r²SCAN run on amorphous indium-gallium oxide (1:2 In:Ga), O atom (bonded to 3 Ga; 3.60 Å from the defect) at an O vacancy holding one H (charge +1; as H on metal; the missing O was bonded to 4 Ga; nearest metals Ga at 1.8 Å, Ga at 2.0 Å, Ga at 2.2 Å, Ga at 2.2 Å and Ga at 3.3 Å) (remark: such values missed their lab check; a learned potential made the glass) finished: quadrupole coupling C_Q of ¹⁷O = 6.09 MHz, field-gradient asymmetry η = 0.28
HSE06-D3(BJ)//r2SCAN+rVV10 with a ωB97M-V cluster correction run on amorphous SiO2 terminated by -OSi(CH₃)₃ at 2.1 nm⁻² and -OH at 2.1 nm⁻², etch step (*O)3Si(OH) + HCl(g) → (*O)2SiCl(OH) + *OH (HCl breaking the Si-O back bond), at the Si that starts bonded to O at 1.61, O at 1.61, O at 1.62 and O at 1.65 Å, whose 1.65 Å bond breaks, 1.45 nm² cell (remark: not checked against measurements; one patch of a glass that a learned potential made; one site of one small amorphous model; the reference surface relaxed to a lower form) finished: adsorption energy before reaction (negative if bound) = -0.31 eV, reaction energy (from the separated reactants to the product) = 1.50 eV
r2SCAN with semicore states run on amorphous indium-zinc oxide (5:1 In:Zn), In atom (bonded to 6 O at 2.07 to 2.58 Å), defect-free, quenched sample 2 (remark: such values missed their lab check, which had only other elements; a learned potential made the glass) finished: quadrupole coupling C_Q of ¹¹⁵In = 318 MHz
r2SCAN+rVV10 run on a free-standing (101) film of 5 cation layers cut from polar orthorhombic (Pca21) HfO2, polar axis c, bare (remark: not checked against measurements; it may have no barrier to the lower form; only metastable) finished: vacuum level at the polarization's positive face minus that at its negative face = -1.20 eV
HSE06 (partly with r2SCAN force constants) + T-matrix and Boltzmann transport run on Ge, Zr_Ge, neutral, Zr relaxed off the site, 1e20 defects/cm³ (remark: the same calculation in r2SCAN missed its lab check; from a small supercell, whose images affect the defect strongly) finished: lattice thermal conductivity at 300 K (with only the defect's mass change) = 64.8 W/(m K), lattice thermal conductivity at 300 K (with only the defect's force-constant change) = 31.3 W/(m K)
r2SCAN ΔSCF on r2SCAN+rVV10 geometries run on β-Si3N4(0001) (6.0 NH2/nm², 6.0 NH/nm²), Mg atom (in C5H5Mg; bonded to 2 C, and to 3 N of the surface) of the adsorbed product of the step N-H* + MgCp2 → N-Mg(C5H5)* + CpH, coverage 0.67 per nm² (remark: its lab check passed, but had no case like this; its calibration, in a metal, may not carry over; the product may have lower forms) finished: core-level Mg 2p3/2 binding energy (from the vacuum level of the adsorbate-free surface, calibrated to one measured line) = 54.01 eV
B2GP-PLYP-D3(BJ)//ωB97X-D3(BJ) run on the gas-phase dissociative ionization e⁻ + Ti(NMe2)4 → Ti(NMe2)3⁺ + NMe2 + 2 e⁻ (remark: not checked against measurements) finished: thermochemical threshold energy at 0 K = 8.93 eV
HSE06 run on BN (F-43m), Ni on B's site (remark: this method missed its lab check) finished: highest stable charge = 1 e, lowest stable charge = -2 e
r²SCAN run on Ag-doped Ir Σ5 (210)[001] symmetric tilt grain boundary (fcc), substituting for Ir 1.8 Å from the boundary plane, one solute atom per 0.83 nm² (remark: this method missed its lab check) finished: segregation energy from a substitutional site in bulk Ir (negative if bound) = -0.54 eV
DD-RSH-CAM run on HfSiO4 (I41/amd), Mg on Hf's site (remark: this charge state isn't settled) finished: distance from the Mg atom to its nearest neighbour, O (charge +2) = 1.86 Å, displacement of the Mg atom from the lattice site (charge +2) = 0.53 Å, distance from the Mg atom to its nearest neighbour, O (charge 0) = 2.00 Å, displacement of the Mg atom from the lattice site (charge 0) = 0.33 Å, distance from the Mg atom to its nearest neighbour, O (charge -2) = 2.14 Å, displacement of the Mg atom from the lattice site (charge -2) = 0.00 Å
optB88-vdW//rev-vdW-DF2 run on Ta5N6 (P6_3/mcm) (remark: not checked against measurements) finished: harmonic free energy of formation at 200 °C (from solid Ta and N2 gas at 1 bar) = -1.042 eV/atom, harmonic free energy of formation at 300 °C (from solid Ta and N2 gas at 1 bar) = -0.989 eV/atom, harmonic free energy of formation at 400 °C (from solid Ta and N2 gas at 1 bar) = -0.937 eV/atom
LDA run on t-ZrO2:Gd (P42/nmc) with 6.25% Gd on the cation sublattice and 1.56% charge-compensating V_O on the O sublattice, clamped to the polar phase's (111) plane at +3% biaxial strain, in its own lowest orientation, one quasi-random Zr30Gd2O63 cell (remark: the same calculation in r2SCAN+rVV10 missed its lab check; the tetragonal cell is distorted, and is tetragonal only on average) finished: mean static permittivity (at fixed strain) = 41.4, static permittivity normal to the film (at fixed strain, with its fourfold axis at about 55° to the film's normal) = 24.7, lowest principal static permittivity (at fixed strain) = 21.9, middle principal static permittivity (at fixed strain) = 36.6, highest principal static permittivity (at fixed strain) = 65.7
r²SCAN run on a-Sn-Zn-O (Sn:Zn = 1:2) containing an H_i defect, charge -1, as a hydroxyl whose O is bonded to Zn at 2.03 Å, Zn at 2.03 Å, Zn at 2.06 Å, with the next O 1.75 Å from H (remark: a learned potential made the glass; this method's wavenumbers just missed their lab check) finished: harmonic O-H stretch wavenumber = 3349 cm-1, O-H bond length = 0.983 Å, Bader charge of H = 0.61 e
CCSD(T)//ωB97X-D3(BJ) run on the gas-phase ion-pair formation e⁻ + GaH3(NCMe) → GaH3⁻ + MeCN⁺ + e⁻, NCMe: acetonitrile (remark: not checked against measurements) finished: thermochemical threshold energy at 0 K = 12.43 eV
CCSD(T)//ωB97X-D3(BJ) run on gaseous ZnH(OEt), name: ethoxohydridozinc (remark: not checked against measurements) finished: vertical ionization energy = 9.67 eV, adiabatic ionization energy = 9.32 eV
HSE06 run on a-In-Zn-O (In:Zn = 2:1) containing an F_i defect, at a site where it rests at charge -1 as a fluoride ion, with F bonded to In at 2.17 Å, In at 2.24 Å, Fermi level at the conduction band minimum, against ½F2 (remark: a learned potential made the glass; not checked against measurements; one site in one model) finished: formation energy (charge -1) = -2.37 eV
rev-vdW-DF2 run on reaction Ru(CH3NC(CH3)NCH2)(Me-amd)* → Ru(Me-amd)* + CH3NC(CH3)NCH2* on Ru(0001), Me-amd: N,N'-dimethylacetamidinate (remark: this method missed its lab check) finished: activation barrier from the adsorbed reactant = 0.96 eV
rev-vdW-DF2 run on CH2CCH on Si-terminated RhSi(011) in the MnP structure, indexed with b < a < c finished: net Bader charge on the adsorbate = -1.46 e, work function change on adsorption (one adsorbate per 1.58 nm²) = -0.15 eV, highest harmonic wavenumber of the adsorbate = 3110 cm-1
PBE0-D3(BJ) on r2SCAN+rVV10 geometries run on SiO2 (amorphous, Si:OH = 6:1, model formula Si36O75H6), reaction Si-O + HF → Si-F + H-O of one molecule with one Si-O bond, at one 1.62 Å bond picked for a low product, with the attacked Si bonded to 4 O, and the leaving O to 2 Si at an angle of 138° to the bond (remark: not checked against measurements; the glass is a bond-switching model) finished: energy of the molecule beside the bond before it reacts (relative to the free gas and the empty glass) = -0.48 eV
HSE06 run on an O vacancy with added 2 H near the interface of amorphous Al2O3 on amorphous InGa3Zn2O8, 1.2 Å into the amorphous Al2O3 from interface 1 (remark: one site in one model; this method missed its lab check) finished: isotropic Zn-67 hyperfine coupling of the atom with the most spin (charge state +1) = 743.1 MHz
r²SCAN run on initially bare Cu(111), then modified (added Br: 9.1 per nm²), recoil ejection of Br from the surface, kick along the outward normal to the Br atom, which has 1 Br-Cu bond to the surface and is outermost, 0.66 nm² cell at 0 K finished: length of its Br-Cu bond to the surface (before the kick) = 2.29 Å, Bader charge of the kicked Br (before the kick) = -0.52 e, mean Bader charge of the Cu bonded to it (before the kick) = 0.53 e
r2SCAN+rVV10 run on phenol adsorbed on bare Mo(110), coverage 0.89 per nm², intact finished: deformation energy of the surface = 0.25 eV, deformation energy of the adsorbate = 1.63 eV, interaction energy of the deformed adsorbate and surface = -4.88 eV, nonlocal dispersion term of the adsorption energy = -0.73 eV
r²SCAN run on amorphous phase of In-Ga-Zn-O with 2:2:1 cation stoichiometry, O atom (bonded to 1 In and 2 Ga at 1.83 to 2.32 Å), defect-free, quenched sample 1 (remark: such values missed their lab check; a learned potential made the glass) finished: quadrupole coupling C_Q of ¹⁷O = 5.00 MHz, field-gradient asymmetry η = 0.45
r²SCAN run on a-InGaZnO4 (cooled at 3 K/ps) with interstitial H, 168-atom sample no. 4, Fermi level at the conduction band minimum, against ½H2 (remark: a learned potential made the glass; the activation energy is too high, to judge by measurements) finished: lowest formation energy plus long-range migration barrier (charge +1) = 0.13 eV
LC-ωPBE + transition-state theory with a kT/h prefactor run on threefold-coordinated Si atom with one dangling bond and three C neighbours, near the interface between SiO2 and 4H-SiC(11-20), 0.8 Å into the 4H-SiC from interface 1, total charge 0, reaction: Si• + H2 → Si-H + H (remark: one path at one site in one model; the same calculation in HSE06 missed its lab check) finished: log10 of the zero-point-corrected forward rate per second (at 125 °C) = 5.9, log10 of the zero-point-corrected forward rate per second (at 400 °C) = 9.0
LDA run on CaTiO3 in its perovskite form, (111) film at +2% biaxial strain, space group Pc, pseudocubic axes a ≤ b ≤ c (remark: not checked against measurements) finished: mean polar displacement of Ti along a = 0.017 Å, mean polar displacement of Ti along b = 0.017 Å, mean polar displacement of Ti along c = 0.045 Å
HSE06 run on ZnO, Pt_Zn finished: distance from the Pt atom to its nearest neighbour, O (charge +2) = 1.99 Å, displacement of the Pt atom from the lattice site (charge +2) = 0.29 Å, distance from the Pt atom to its nearest neighbour, O (charge +1) = 2.02 Å, displacement of the Pt atom from the lattice site (charge +1) = 0.43 Å, distance from the Pt atom to its nearest neighbour, O (charge 0) = 2.04 Å, displacement of the Pt atom from the lattice site (charge 0) = 0.47 Å
ωB97X-D3(BJ) run on gaseous Mg(vinyl)2⁺, doublet, cation of: divinylmagnesium finished: Hirshfeld charge on the Mg atom = 0.82 e, least positive Hirshfeld charge on one vinyl ligand = -0.18 e, most positive Hirshfeld charge on one vinyl ligand = 0.36 e, Hirshfeld spin population on the Mg atom = 0.07, lowest Hirshfeld spin population on one vinyl ligand = 0.04, highest Hirshfeld spin population on one vinyl ligand = 0.90
r²SCAN run on additional Al atom in BPSG containing three B and two P atoms for every 14 Si atoms, charge +2, Fermi level at mid-gap, mean over cells' lowest sites (remark: not checked against measurements; the glass is a bond-switching model; an electronic state is unsure; charge or spin leaves the guest in some cells) finished: solution energy (against bulk Al) = 0.91 eV, solution energy (against a free Al atom) = -2.68 eV
r²SCAN run on amorphous In-Ga-Zn oxide (In:Ga:Zn = 5:1:3), In atom (bonded to 5 O; 3.70 Å from the defect) at an O vacancy (charge +2; the missing O was bonded to 3 In; nearest metals In at 2.1 Å, In at 2.4 Å, In at 2.5 Å, Ga at 3.1 Å and Zn at 3.5 Å) (remark: not checked against measurements; a learned potential made the glass; without the cell's charged background, about 0.2 eV higher per unit of positive charge; with the core hole its sign may differ) finished: initial-state In 1s binding-energy shift (relative to its element's mean in the defect-free film) = -0.04 eV, initial-state In 1s binding-energy shift (relative to the same atom without the defect) = 0.09 eV
r2SCAN+SOC run on Pt3Al (P4/mbm), r2SCAN structure finished: product ρλ of resistivity and mean free path (constant mean free path, along a) = 14.3 ×10⁻¹⁶ Ω m², product ρλ of resistivity and mean free path (constant mean free path, along c) = 21.4 ×10⁻¹⁶ Ω m², product ρλ of resistivity and mean free path (constant mean free path, from the conductivity's mean over directions) = 16.1 ×10⁻¹⁶ Ω m²
one-shot HSE06 on r2SCAN+rVV10 orbitals and geometries run on (001)-cut slab of θ-Al2O3 (C2/m) with 6 cationic layers and vacuum on both sides, indexed on a 11.8 × 2.9 × 5.6 Å cell, 2×1 cell, with 3 H2O taken up on each face per 34 Å² cell (remark: not checked against measurements; some molecules are loosely bound and turn easily; sensitive to the arrangement of H; the k-mesh can miss a band edge) finished: ionisation energy (face with the higher vacuum level) = 8.28 eV, ionisation energy (face with the lower vacuum level) = 7.80 eV, electron affinity (face with the higher vacuum level) = 1.68 eV, electron affinity (face with the lower vacuum level) = 1.20 eV, calculated band gap (counting any surface states) = 6.60 eV